Compound; Space group; Theory; Result
Au1 Cs1 S2; P4/mbm; HSE06 hybrid DFT; theoretical energy band gap 1.99 eV
As2 Cu3 Rb3; R3̄m; DD-r2SCANH with spin-orbit coupling; excess of the smallest direct bandgap over the fundamental bandgap at the DD-r2SCANH level 0.00 eV